Simulation summary

1. MoCo2 (Fd-3m, No. 227), uniaxial [001] strain of -0.75%: LDA magnetic moment 0.00 μB per atom
2. Sr2TiVO6 (P4/mmm, No. 123): PBEsol magnetic moment 0.06 μB per atom
3. MnFeSe2 (P-4m2, No. 115): LDA magnetic moment 0.41 μB per atom
4. ZrCr3N4 (Cmmm, No. 65): revPBE magnetic moment 1.04 μB per atom
5. inverse Heusler Mn2CoSi: LDA magnetic moment 0.74 μB per atom
6. GdNaInHg (P4/nmm, No. 129): PBE magnetic moment 1.79 μB per atom
7. LiAgMnF4 (P4122): PBE+U magnetic moment 0.71 μB per atom
8. Hf2ZrVO8 (Cmmm, No. 65): r2SCAN+rVV10 magnetic moment 0.08 μB per atom
9. Fe5CoB6 (Amm2), +1.2% biaxial strain in the (100) plane: PBE magnetic moment 0.56 μB per atom
10. LiCr2InF8 (I422, No. 97), AFM stacking of FM (101) layers: revPBE magnetic moment 0.00 μB per atom
11. Ba2TiRuO6 (Fm-3m, No. 225), +4.5% shear, axes [110] and [001]: PBE magnetic moment 0.20 μB per atom
12. MnFePd6 (Fm-3m, No. 225), (001) in-plane biaxial strain of +1.5%: PBEsol magnetic moment 1.12 μB per atom
13. spinel mercury chromium sulfide, uniaxial [110] strain of -3%: r²SCAN magnetic moment 0.86 μB per atom; vs observed: unstrained HgCr2S4 (spinel, Fd-3m): saturation moment per atom = 0.78 μB (in a saturating field, metamagnetic, spiral order in zero field)
14. TmNiP (F-43m): WC (remark: doubtful: the run may have ended in a false, metastable or unconverged electronic or spin state) magnetic moment 0.62 μB per atom
15. BaSrLaRuO6 (R3, No. 146), (0001) in-plane biaxial strain of -4.5%: HSE06@PBE magnetic moment 0.30 μB per atom
16. CdVO2Se (P4/mmm, No. 123): PBE magnetic moment 0.16 μB per atom
17. FeRhGe (P-62m, No. 189): WC magnetic moment 0.97 μB per atom
18. Cr2Zn9Si3 (P-3m1, No. 164): PBE magnetic moment 0.00 μB per atom
19. manganese telluride (P63/mmc, No. 194), +2.4% biaxial strain in (0001), no Poisson relaxation: WC magnetic moment 1.20 μB per atom
20. Ba3NiGe5O14 (P321, No. 150): PBE+U magnetic moment 0.09 μB per atom
21. BaSrMgReO6 (F-43m, No. 216), uniaxial [001] strain of +0.75%: PW91 magnetic moment 0.10 μB per atom
22. Co6PtNi (P-6m2, No. 187): LDA magnetic moment 1.36 μB per atom
23. Sc2Cr2O7 (I41/amd, No. 141): PBE+U magnetic moment 0.00 μB per atom
24. Mn3Co3In2 (P-4m2, No. 115): PBEsol magnetic moment 1.73 μB per atom